Within PBEsol+D3(BJ), a (100)-oriented surface of ordered GaP0.4Sb0.6 [Imm2] (slab thickness = 6.2 Å) is found to have an electron affinity of 4.70 eV.